| formula | space group | case | functional | remark | result |
|---|---|---|---|---|---|
| elementary step CH₃CH₂OH* → CH₂CH₂OH* + H* on CH₂CHCH₂-covered Ru(0001) with 2.9 preadsorbed CH₂CHCH₂ per nm² | - | 1.02 nm² cell | RPBE//rev-vdW-DF2 | the reactant is unbound in this method, so this means little | Ea from the adsorbed reactant 1.34 eV |
| Co_i in amorphous GeSe | - | charge -1, Fermi level at mid-gap, mean over cells' lowest sites | DFT (r2SCAN) | not checked against measurements; a learned potential made the glass; charge or spin leaves the guest in some cells | incorporation energy with respect to bulk Co -0.03 eV; solution energy with a gas-phase Co atom as reference -4.66 eV |
| wurtzite ZnO co-doped with Na (4.17% of cation sites) and B (4.17% of cation sites) | - | stress-free, one quasi-random Zn44Na2B2O48 cell, lowest unconstrained path found for polarization reversal in 48 formula units | HSE06 on r2SCAN+rVV10 geometries | - | theoretical bandgap energy (at the transition state) 2.61 eV |
| elementary step (CH₃)₃CNH₂* → CH₃C(CH₂)(CH₃)NH₂* + H* on C₆H₆-covered Mo(110) with 1.7 preadsorbed C₆H₆ per nm² | - | 1.75 nm² cell | optB88-vdW//rev-vdW-DF2 | the same calculation in rev-vdW-DF2 missed its lab check on clean surfaces' barriers; any barrier to entering the layer is left out | apparent activation barrier, referenced to the gas-phase reactant -0.57 eV |
| otherwise H-saturated Ge(110) surface | - | band of the twist of SiH2 bonded to Ge and Si (mixed with the rock of SiH3 bonded to Si; one mode per cell) at the reacting site after the step Si2H6(g) → Si2H5* + H* (at two bonded surface atoms (bare Ge and bare Ge)), 1.4 nm² cell | r2SCAN+rVV10 | not checked against measurements; the product may have lower forms | infrared intensity I⊥ (per cell, field perpendicular to the surface plane) 0.9 km/mol |
| amorphous In-Ga-Zn oxide (In:Ga:Zn = 1:1:2) | - | O vacancy (charge 0) | DFT (r2SCAN) | not checked against measurements; a learned potential made the glass; with the core hole its sign may differ; some sites may ionize in a larger cell; some sites aren't minima in HSE06; some sites include a lasting rearrangement of the glass | site-averaged initial-state chemical shift of the O 1s binding energy (mean for neighbouring O atoms up to 4 Å from the defect, relative to their own defect-free values, 32 defect sites) 0.01 eV; initial-state chemical shift of the O 1s binding energy (average for neighbouring O atoms up to 4 Å from the defect, relative to their own defect-free values, lower end of the range over 32 sites) -0.14 eV; O 1s core-level shift ΔEB in the initial-state approximation, averaged over all O within 4 Å of the defect and referenced to those atoms without the defect (highest value among 32 sites) 0.19 eV; scatter (1σ) of the initial-state O 1s binding-energy shift among 32 sites, each averaged over the O within 4 Å of the defect, relative to the same atoms without it 0.07 eV |
| Ta₂C | #164 | Y_Ta | RPBE on r2SCAN geometries | not checked against measurements | Y impurity formation energy, referenced to bulk Y and bulk Ta 2.02 eV |
| hydroxylated wurtzite ZnO(0001), with 5.6 bridging OH per nm² | - | surface O atom (bonded to H and Zn, and to Zn of the adsorbate; donating an H bond to O; 0.6 Å above the adsorbate-free surface's top heavy atom) beside the adsorbed product of the step O-ZnEt* + H2O2 → O-Zn(OEt)* + H2O (earlier: ZnEt2 binds at O-H and loses Et as C2H6), coverage 0.92 per nm² | r2SCAN ΔSCF on r2SCAN+rVV10 geometries | its lab check passed, but had no case like this; the slab has an unscreened polarization field; the slab's own field lowers the top's lines by roughly 0.2 eV against the substrate's; the product may have lower forms | O 1s BE (vs. E_vac of the adsorbate-free surface, one-point calibration to experiment) 534.35 eV; O 1s core-level shift with respect to the substrate line 1.08 eV; initial-state contribution to the substrate-referenced oxygen 1s binding-energy shift -0.04 eV |
| aqueous YCl₂(H₂O)-OY(OH)₂(H₂O) + H₂O₂ reaction (Y–O cleaved, etchant O–O bond preserved, Y₂O₃ cluster model) | - | 3 further explicit waters, etchant at 1 mol/L, a path on which the metal first binds the new group | ωB97M-V/C-PCM//B3LYP-D4 | this method missed its lab check; a structure keeps a stray imaginary mode; includes the metal's uptake of water; the metal may hold too few waters; forms with a further bridge, which can be much lower, were left out | ΔG for forming the first intermediate, with the bond unbroken and a new non-water ligand on the metal, from the separate reactants at 25 °C -182.4 kJ/mol |
| 4H-SiC | P63mc | Al on Si's site next to Si on C's site, on the quasi-cubic site of C and the quasi-cubic site of Si, net spin 0 μB at charge +1 and 1 μB at charge 0 | HISS + one-dimensional multiphonon theory with HSE06 coupling | such values missed their lab check badly, and real capture can be far faster | hole trapping cross-section at 300 K, direct multiphonon mechanism, trap charge 0 before capture 1.4e-17 cm² |
| monoclinic ZrO₂ | - | vanadium dopant on a Zr site, net spin 0 μB at charge +1 and 1 μB at charge 0 | hybrid DFT (HSE06) | - | mass-weighted displacement ΔQ between charge states +1 and 0 2.58 amu^½ Å; maximum displacement of any atom between the q = +1 and q = 0 geometries 0.33 Å |
| a-In-Ga-O (cation ratio In:Ga = 2:1) | - | In atom (with a share of the trapped electrons; neighbours O at 2.14, 2.29, 2.37 and 2.49 Å; H at 2.03 Å; nearest metal Ga at 2.77 Å; 1.65 Å from the defect) at an O vacancy holding one H (charge -1; as H on metal; the missing O was bonded to 1 In and 2 Ga; nearest metals In at 1.7 Å, Ga at 1.9 Å, Ga at 2.4 Å, In at 3.2 Å and Ga at 3.4 Å) | DFT (r2SCAN) | not checked against measurements; a learned potential made the glass; it may ionize in a larger cell; metals trap two of the electrons, and in HSE06 such forms are almost never as stable as charge +1; without the cell's charged background, about 0.2 eV higher per unit of positive charge; with the core hole its sign may differ | initial-state In 1s core-level binding energy shift relative to the In average in the defect-free film 0.36 eV; initial-state In 1s core-level shift (CLS) from the same atom's binding energy in the pristine structure -0.02 eV |
| beta-Si₃N₄ | - | Ti_Si–Si_N complex, charge 0, spin 1/2, on the N site with 3 Si at a mean 1.73 Å, about Cs symmetry, nucleus: Si with 4 N at 1.72 to 1.73 Å, 3.53 Å from the atom with the most spin, mean of 2 alike | PBEsol on HSE06 geometries | - | Voronoi spin population of the atom 0.006 electrons |
| OH-terminated α-cristobalite SiO₂(101) with 4.9 single Si-OH groups per nm² | - | band of the rock of CH3 bonded to C (the lower in wavenumber of 2 such; 4 modes per cell) at the reacting site after the step O-H* + Ru(EtCp)(dmpd) → O-Ru(dmpd)* + EtCpH (dmpd = 2,4-dimethylpentadienyl), 1.6 nm² cell | rev-vdW-DF2 | such values missed their lab check in r2SCAN+rVV10; the product may have lower forms | intensity-weighted band center in the harmonic approximation 1010 1/cm |
| dissociation of surface-bound SiHOC(CH₃)(CHC(CH₃)(O)) into surface-bound acetylacetonate (acac) and SiH on Sc/Si-terminated ScSi(010) (axes c < a < b) | - | acac: acetylacetonate | optB88-vdW//rev-vdW-DF2 | the same calculation in rev-vdW-DF2 missed its lab check | Ea from the adsorbed reactant 0.38 eV |
| hexagonal La₂O₃ | #164 | C_O, net spin 0 μB at charge +4 and 1 μB at charge +3, in a metastable form at charge +3 | DD-r2SCAN | it has rearranged away from the named sites; one charge is never the lowest (negative U); such values missed their lab check | Franck–Condon energy EFC in final charge state +4, from the ground-state geometry of initial charge state +3 1.59 eV; Huang–Rhys factor in charge state +4, starting from the geometry of charge state +3 48; effective vibrational energy ħΩ of the charge +4 state along the +4/+3 configuration coordinate 30 meV; Franck–Condon energy EFC in final charge state +3, from the ground-state geometry of initial charge state +4 1.28 eV; Huang–Rhys factor in charge state +3, starting from the geometry of charge state +4 38; effective vibrational energy ħΩ of the charge +3 state along the +4/+3 configuration coordinate 29 meV |
| crystalline germanium (Fd-3m) doped to 1.4×10²¹ cm⁻³ with substitutional zinc (3.12 atomic percent) | - | periodic array of neutral dopants, at the undoped r2SCAN lattice, site symmetry -43m | DFT (r2SCAN) | not checked against measurements | mean radius R1 of the first coordination shell of Zn 2.413 Å; magnitude of the Zn off-centring from the lattice site 0.00 Å; average nearest-neighbor distance of the replaced atom in the undoped crystal 2.458 Å |
| Ga₇AlAs₈ | F-43m, cubic | substitutional bismuth on the aluminum site, ordered alloy | hybrid DFT (HSE06) | - | zero-phonon line (ZPL) for hole capture at q = 0 0.92 eV; dFC (hole capture, initial charge state 0) 0.16 eV; ⟨ħω⟩ (h⁺ capture, initial q = 0) 22 meV; lower limit of the Huang-Rhys parameter for hole capture at q = 0 7.2; classical barrier height Eb for nonradiative h⁺ capture at q = 0 0.92 eV; luminescence band maximum for radiative capture of a hole by the defect with charge 0 0.76 eV |
| MgO | - | Sc_Mg, charge 0, spin 1/2, about D4h symmetry, nucleus: O with 5 Mg at 2.02 to 2.11 Å and 1 Sc at 2.21 Å, 2.21 Å from the atom with the most spin, mean of 4 alike | hybrid DFT (HSE06) | - | smallest-magnitude principal value of the ¹⁷O hyperfine tensor 5.58 MHz; intermediate-magnitude principal value of the ¹⁷O hyperfine tensor 5.99 MHz; largest-magnitude principal value of the ¹⁷O hyperfine tensor -7.31 MHz; core-polarization contribution to the ¹⁷O isotropic hyperfine coupling constant 2.15 MHz |
| Be_i in amorphous W₅₀Si₂₀N₃₀ | - | relaxed from the largest voids, mean over sites | RPBE on r2SCAN geometries | the same calculation in r2SCAN missed its lab check; a learned potential made the glass; single hops understate the barrier to diffusion | migration barrier of the lowest-energy single hop, relative to its starting site 0.90 eV; transition-state solution energy for the easiest hop, relative to bulk beryllium 0.58 eV |
| amorphous In-Ga oxide (In:Ga = 3:1) | - | H atom (neighbours Ga at 1.73 Å (which has 4 O), In at 2.25 Å (5 O); nearest O at 2.45 and 2.58 Å) at interstitial H (charge -1; as H on metal; nearest metals Ga at 1.7 Å, In at 2.3 Å, Ga at 2.9 Å, Ga at 3.2 Å and In at 3.3 Å) | LAK on r2SCAN geometries | such values missed their lab check, which had only other elements; a learned potential made the glass; usually not the lowest form at this charge | ²H NMR quadrupolar coupling parameter C_Q 0.055 MHz; quadrupolar asymmetry parameter ηQ 0.08 |
| Ni | Fm-3m | in tension along [211], other stresses relaxed | DFT (PBEsol) | past the first instability in PBEsol | smallest nickel–nickel separation at maximum stress between atoms that were neighbours at zero strain 2.36 Å; largest separation of initially neighboring nickel atoms at the highest stress reached 2.81 Å |
| breakdown of CH₂CH₂C(O)CHCCCH already adsorbed on iridium (100) into CH₂CH₂CO* and CHCCCH* | - | - | harmonic transition-state theory on RPBE//rev-vdW-DF2 | close to its periodic image, so may depend on the cell's size; the barrier may be too low, as DFT didn't follow the whole path | base-10 logarithm of the forward reaction rate constant in s⁻¹ at 200 °C 5.6; base-10 logarithm of the forward reaction rate constant in s⁻¹ at 300 °C 6.9; base-10 logarithm of the forward reaction rate constant in s⁻¹ at 400 °C 7.8; log10 of the site-normalized backward rate constant in s⁻¹ at unit coverages, 300 °C 0.2 |
| pristine am-Al₂O₃ surface | - | surface Al atom (bonded to 4 O; 2.4 Å below the adsorbate-free surface's top heavy atom) beside intact adsorbed ZnEt2, coverage 0.90 per nm² | HSE06 ΔSCF on r2SCAN+rVV10 geometries | its lab check passed, but had no case like this; one small patch, and a learned potential made the glass; its calibration, in a metal, may not carry over; at best metastable, as a reacted form is lower; a bond of the surface opens | Al 2p3/2 BE (vs. E_vac of the adsorbate-free surface, one-point calibration to experiment) 80.14 eV |
| bixbyite In₂O₃ | - | Mo_In–Al_In complex, charge +1, spin 1, on the In site with 6 O at a mean 2.18 Å and the In site with 6 O at a mean 2.19 Å, about C1 symmetry, nucleus: In with 6 O at 2.16 to 2.28 Å, 3.38 Å from the atom with the most spin | PBEsol on HSE06 geometries | not a gapped ground state in this method; the isotropic part lacks core polarization | isotropic part of the ¹¹⁵In hyperfine interaction 225 MHz; ¹¹⁵In anisotropic HF coupling A_aniso (A∥ = A_iso + 2A_aniso) 1.95 MHz |
| GaN | - | Si_Ga–Al_Ga complex, charge +1, Cs symmetry, local vibrational mode: the highest of 9 found about its light atoms, mainly a stretch of N-Si | HSE06 at r2SCAN's lattice | further local modes may be missing; may lie within the host's longitudinal optical band | harmonic wavenumber ν̃ 784 1/cm |
| (110) silicon with HfO₂ over an interlayer of SiO₂ | - | O atom (bonded to 1 H at 1.00 Å, 1 Si at 1.70 Å and 1 Hf at 2.26 Å; bonded to the added H; at the SiO2/HfO2 interface nearest the channel's lower face) at interstitial H (charge +1; 0.2 Å into the amorphous SiO2 from the SiO2/HfO2 interface nearest the channel's lower face) in a stack | hybrid DFT (HSE06) | one small model of the interface | net charge on O from ground-state IAO population analysis -0.81 e |
| gaseous MnCp(C2Me2)(CO) | - | name: (2-butyne)(carbonyl)(cyclopentadienyl)manganese | binary-encounter-Bethe (BEB) theory on G0W0 levels//ωB97X-D3(BJ) | not checked against measurements; a ground state's spin is unsure | total ionization cross section at an incident electron energy of 8 eV 0.238 Å²; total ionization cross section at an incident electron energy of 10 eV 1.08 Å²; total ionization cross section at an incident electron energy of 12 eV 2.56 Å²; total ionization cross section at an incident electron energy of 15 eV 5.22 Å²; total ionization cross section at an incident electron energy of 20 eV 11.4 Å²; total ionization cross section at an incident electron energy of 30 eV 20.5 Å² |
| amorphous-phase Ga₂O₃ | - | O atom (bonded to 3 Ga; 2.76 Å from the defect) at an O vacancy holding one H (charge +1; as H on metal; the missing O was bonded to 3 Ga; nearest metals Ga at 1.7 Å, Ga at 2.1 Å, Ga at 2.3 Å, Ga at 3.3 Å and Ga at 3.3 Å) | DFT (r2SCAN) | not checked against measurements; a learned potential made the glass; without the cell's charged background, about 0.2 eV higher per unit of positive charge; with the core hole its sign may differ | initial-state O 1s core-level binding energy shift relative to the O average in the defect-free film 0.31 eV; initial-state O 1s core-level shift (CLS) from the same atom's binding energy in the pristine structure 0.52 eV |
| amorphous HfO₂ bearing 6.7 OH groups per square nanometer | - | surface Hf atom (bonded to 6 O, and to O of the adsorbate; 3.3 Å below the adsorbate-free surface's top heavy atom; one of 2 alike) beside intact adsorbed Ti(OMe)4, coverage 0.84 per nm² | PBEsol ΔSCF on r2SCAN+rVV10 geometries | its lab check passed, but had no case like this; one small patch, and a learned potential made the glass; its calibration, in a metal, may not carry over; a bond of the surface opens; less sure for a transition metal in a compound | Hf 4f7/2 BE (vs. E_vac of the adsorbate-free surface, one-point calibration to experiment) 20.15 eV |
| ordered Mg₀.₁₂₅Zn₀.₈₇₅Se | #216 | Au_Mg, an ordered alloy, in the growth that favours it most, with chemical potentials relative to the elements of 0 eV for Au and -2.68 eV for Mg | r2SCAN with HSE06 band edges + a polaron self-interaction correction | not checked against measurements | defect formation energy at the valence band maximum (q = 0) 1.08 eV |
| ZrSi2 | Cmcm | Li migration by the vacancy mechanism, on Si's site, paired with a vacancy of Si, axes c < a < b | DFT (r2SCAN) | not checked against measurements; activation energies built on it missed their lab check | migration barrier Em (∥ [001]) 1.14 eV; in-plane (010) migration barrier, upper bound 1.17 eV; upper bound on the migration barrier for three-dimensional diffusion 1.82 eV; highest saddle-point energy for solute jumps, relative to the most stable solute–vacancy pair 0.82 eV |